Crystal & System & Method & new Ir–C bond length in the first product [angstrom] & MBO of the newly formed Ir–C bond in product 1 & Hirshfeld partial charge on the Ir atom of the first product [e] & r(Al–O) for the bond formed in the second product [angstrom] & MBO(Al–O) for the new bond in the second product & Hirshfeld charge on Al in the second product [e] \\
\hline
the gas-phase ligand exchange Ir(hfac)(CO)2 + Al(CH3)3 → Ir(CH3)(CO)2 + Al(hfac)(CH3)2 & hfac: hexafluoroacetylacetonate & ωB97X-D3(BJ) & 2.06 & 0.90 & 0.12 & 1.88 & 1.23 & 0.52 \\